Within LDA on rescaled PBEsol geometries, the [001] step on the (110) surface of NiAl (No. 221) (stepped (430) surface, terraces 14.2 Å across, non-reconstructed one-layer step, edge termination of second-lowest PBEsol formation energy with chemical potentials halfway between their limits, most undercoordinated atom Ni (8 neighbors), depleted in Al by 0.5 atoms per repeat length relative to bulk and terraces) (remark: such dipoles came out smaller than the few measured ones) is found to have a step dipole moment per repeat unit (positive when it reduces the work function) of 0.078 D.